DFT results

Formula	Symmetry	Theory	VRH shear modulus G [GPa]	Modulus of elasticity (Hill average) [GPa]	Isotropic Poisson ratio (VRH)	Isotropic aggregate VP [km/s]	Shear sound speed (polycrystalline) [km/s]	Debye temperature (elastic) [K]
ZnNi₂In	P4/mmm	SevenNet-0 (machine-learned potential)	27.62	77.73	0.407	4.457	1.762	247.3